Au1 Pd2 Te6 (P-31m), +2.4% isotropic strain within the (0001) plane by r²SCAN => mean density of states in a window of roughly ±0.2 eV centred on E_F 0.515 states/eV per atom, E(ε) − E(0) 9.994 meV per atom, mean in-plane stress σ_∥ (positive = tensile) 2.612 GPa
Ag1 Zn5 (Cmmm), -2.25% [010] uniaxial strain by WC => mean density of states in a window of roughly ±0.2 eV centred on E_F 0.313 states/eV per atom
Sr3 Zn1 (P4/mmm), +1% isotropic strain within the (001) plane by AM05 => mean density of states in a window of roughly ±0.2 eV centred on E_F 0.981 states/eV per atom, average band velocity magnitude at E_F 3.321 10⁵ m/s
ZrPd5Ga (P4/mmm), +2% uniaxial strain along [001] by r2SCAN+SOC => mean density of states in a window of roughly ±0.2 eV centred on E_F 0.164 states/eV per atom, E(ε) − E(0) 2.211 meV per atom, σ_uniaxial (tensile > 0) 2.281 GPa